Computed values

Q: What does DFT (r2SCAN) give for tetragonal RhIrPt6 in P4/mmm?
A: The Re ε_r at 633 nm wavelength is -25 and the Im(ε) at 633 nm is 23.